Calculated properties

1. aluminum nitride [P63mc, no. 186], ordered alloy with Ga substituting for 1 of 8 Al atoms, wurtzite, charge-neutral Al7GaN8 supercell, space group P3m1, (10-10)[-12-10] shear, other stress components relaxed: GGA-PBEsol true shear stress (at 21% shear strain) 17.2 GPa, true shear stress (at 22.5% shear strain) 17.3 GPa, true shear stress (at 24.5% shear strain) 17.1 GPa, true shear stress (at 28% shear strain) 14.7 GPa